DFT results

With r²SCAN, we obtain for ordered Ga0.25Al0.75Sb0.75As0.25 (Pm) an average distance from the Sb site to its 4 nearest neighbors of 2.651 Å.
Calculations on KRbS (P4_2/mmc) with MN15-L yield a CBM effective mass of 0.40 m0.
Calculations on ScRh3 (Pm-3m) with r²SCAN (remark: without LO-TO splitting) yield a highest phonon wavenumber at q = 0 (without LO–TO splitting) of 239 cm^-1.
Calculations on Sn2Si2Ge3C (Cmm2) with PBEsol+D3 yield an atomic volume of 21.0 Å3/atom.
With PET-OMAD-S (machine-learned potential), we obtain for BeSTe2Zn2 (P6_3mc) (+3% biaxial strain in the (11-20) plane) a lowest zone-center optical phonon frequency (negative if imaginary) of 29.76 cm^-1.
Calculations on Al3NiPt2 (R3m) (+0.5% biaxial strain in the (11-20) plane) with HSE06 yield a DOS near E_F (about ±0.2 eV) of 0.352 states/eV per atom, an energy relative to the unstrained structure of 0.257 meV atom⁻¹ and a half-trace of the in-plane stress tensor (compression negative) of 0.527 GPa.
Calculations on HfTaAlC (P-6m2) (on the lattice of TiTaAlC) with PBEsol yield a calculated band gap E_g of 0.00 eV.
Calculations on LaMoN3 (P2_1/m) with r²SCAN yield a highest zone-center phonon frequency of the computed cell of 935.5 cm^-1.
With PET-OMat-S (machine-learned potential), we obtain for ordered Ti0.5Hf0.5VN2 (P3m1) (remark: without LO-TO splitting) a highest phonon wavenumber at q = 0 (without LO–TO splitting) of 735 cm^-1.
Calculations on ZrPt2S2Te4 (P3m1) (at 1.5 GPa) with rVV10 yield a DOS near E_F (about ±0.2 eV) of 0.462 states/eV per atom.
With r²SCAN+D3(BJ)-ATM, we obtain for BaSrAl4O8 (P-31m) a hole effective mass (harmonic mean over directions) of 2.324 m0.
Calculations on Rb3Al2GaBi3H3 (R3) with LDA yield a CBM effective mass of 0.05 m0.